First-principles data

1. MgBr2-on-SnSe2 parallel bilayer in the intermediate stacking midway between AbC AbC and AbC BcA, registry given bottom first, anions in caps, strained to a shared lattice constant a: optB86b-vdW (remark: not checked against measurements; sensitive to the choice of valence shells) ΔE relative to AbC AbC stacking 14.90 meV per unit cell, interlayer distance between facing atomic planes 3.334 Å
2. monoclinic HfO2 (P21/c), Nb on Hf's site next to a vacancy of O, charge -1, spin 1, on the O site with 4 Hf at a mean 2.20 Å, about C1 symmetry, nucleus: O with 3 Hf at 2.04 to 2.13 Å, 3.52 Å from the atom with the most spin: DD-PBE0 on HSE06 geometries (remark: the sign means little, as η is near 1) ¹⁷O C_Q 0.78 MHz
3. reaction of Nb(CH3O)5 with N2H4 to form Nb(NH2NH)(CH3O)4 and CH3OH in the gas phase: PBE0-D3(BJ)//ωB97X-D3(BJ) (remark: the same calculation in ωB97M-V missed its lab check on transition metals' reaction enthalpies) enthalpy change of the reaction at 298 K 24.7 kJ mol⁻¹
4. wurtzite ZnO(10-10) fluorinated to 11.9 F/nm², C atom (bonded to 3 H and N; one of 2 alike) of intact adsorbed SiMe3(NMe2), surface coverage 0.75 nm⁻²: r²SCAN on r²SCAN+rVV10 geometries (remark: the surface is metastable, as it has a lower form; a bond of the surface opens) net Bader charge of the carbon atom in the ground state 0.23 e, Q_Bader of C (final state, incl. core-hole charge) -0.82 e, adsorbate's uptake of Bader electrons in response to core ionisation (overstates the charge transfer) 0.11, initial-state C 1s CLS range over like atoms (max − min) 0.19 eV
5. first intermediate in the aqueous cleavage of the Si-B bond of Si(OH)3-BH3⁻ (a cluster model of boron-doped silicon) by F⁻, 3 further explicit waters, etchant at 1 mol/L, dissociative path; at this point: with the bond whole: B3LYP-D4/C-PCM (remark: continuum solvation is poor at so high a charge) Si-B bond distance (bond to the leaving group) 2.557 Å
6. antipolar orthorhombic (Pbca) Hf0.5Zr0.5O2 with uncompensated vacancies on 1.56% of the O sites, clamped to the polar phase's (111) plane at +2% biaxial strain, in its own lowest orientation, one quasi-random Hf16Zr16O63 cell: r²SCAN+rVV10 (remark: not checked against measurements) minimum pseudocubic lattice parameter 5.066 Å, intermediate-length cell edge in the pseudocubic setting 5.095 Å, maximum pseudocubic lattice parameter 5.286 Å
7. (0001) face of β-Si3N4 with 6.0 × 10¹⁴ OH/cm² and 6.0 × 10¹⁴ NH/cm², one impact of a neutral 25 eV Ar atom, θ_i = 0°, impact parameters 1.51 Å to H (1.1 Å above the top) and 0.44 Å to H (0.5 Å above the top), T = 0 K, depth zero at the host's topmost atom and positive inward: r²SCAN molecular dynamics (remark: one trajectory, not a mean) net potential-energy increase ΔE_p after 1.2 fs -0.03 eV, net potential-energy increase ΔE_p after 7.1 fs 0.07 eV, net potential-energy increase ΔE_p after 13 fs 1.02 eV, net potential-energy increase ΔE_p after 19 fs 4.90 eV, net potential-energy increase ΔE_p after 24.9 fs 9.90 eV, net potential-energy increase ΔE_p after 26.6 fs 10.55 eV
8. alpha-quartz SiO2, F substituting for O adjacent to Mg substituting for Si, spin magnetic moments of 0 and 1 μB in charge states +1 and 0, respectively: hybrid DFT (HSE06) (remark: it has rearranged away from the named sites) (+/0) level relative to the valence band maximum 1.23 eV, (+/0) level's depth below the conduction band minimum 6.59 eV